Calculated properties

Ag at the Σ5 (210)[001] symmetric tilt grain boundary in fcc Cu, substituting for Cu, 3.5 solute atoms per nm²
functional: DFT (r2SCAN)
closest Ag-Cu approach: 2.68 angstrom
Bader-analysis charge state of the silver solute (negative = electrons gained): -0.10 e
expansion normal to the boundary relative to the clean boundary: 0.18 angstrom